Computed values

| compound | symmetry | system | functional | remark | result | expt. |
|---|---|---|---|---|---|---|
| Mn₄ScTa | P-6m2 | - | PET-OMat-S (machine-learned potential) | without LO-TO splitting | top optical phonon 323 cm-1 | - |
| O₉SnSr₃Ti₂ | P4/mmm | uniaxially strained by +2.4% along [100] | DFT-PBE | - | volume 13.0 Å³/atom | - |
| WMoO6 | P4mm | -2% biaxial strain in the (001) plane | HSE06@PBE | - | computed smallest direct gap 1.789 eV | - |
| calcium bromide | P4₂/mnm | in the CaCl₂ lattice | DFT-r2SCAN | - | computed band gap 4.91 eV | - |
| MoS₄W | - | nanosheet, +1.5% in-plane biaxial strain | HSEsol | - | computed smallest direct gap 2.216 eV | - |
| PdSi₄TiZr₂ | Pm | - | DFT-PBE | - | density of states within about 0.2 eV of the Fermi level 0.595 states/eV per atom | - |
| BAl3N4 | P-43m | - | MACE-MPA-0 (machine-learned potential) | - | volume 9.5 Å³/atom | - |
| Cl₂H₄MgO₂ | C2/m | +2.25% shear deformation between [001] and [010] | GW (G₀W₀@PBE) | - | computed band gap 8.34 eV | - |
| MnFeNi6 | P4/mmm | -0.8% biaxial strain in the (001) plane | WC | - | net moment 1.23 μB/atom | - |
| N₄NbTa₂Ti | P3m1 | biaxial ε_∥ = +0.5%, (0001) plane | DFT-PBEsol | - | volume 10.2 Å³/atom | - |
| Cd₂MgTe₄Zn | I-4 | - | PET-OMAD-S+D3(BJ) (machine-learned potential) | - | energy of formation -0.40 eV/atom | - |
| dysprosium tantalate | P2/c | uniaxially strained by -1% along [010] | DFT-PBEsol | not the ground state | largest spin moment on one atom 4.843 μB; uniaxial stress, positive in tension -1.559 GPa | - |
| Al4Sb3As | P3m1 | - | PET-MAD-S 1.6 (machine-learned potential) | - | energy of formation -0.31 eV/atom | - |
| GeSi₃ | P-4m2 | biaxial ε_∥ = -1.5%, (100) plane | DFT-PBE | - | energy relative to the unstrained cell 5.751 meV/atom; mean in-plane stress, positive in tension -2.914 GPa | - |
| SeTeW | P-6m2 | biaxial ε_∥ = +2%, (0001) plane | PBE+D3(BJ) | - | energy relative to the unstrained cell 10.20 meV/atom; mean in-plane stress, positive in tension 3.645 GPa | - |
| rutile hafnium oxide | - | biaxial ε_∥ = +3.6%, (001) plane | DFT-PBE | doubtful | static permittivity 41.3 | unstrained HfO2 (phase not stated): static permittivity 25 (298 K) |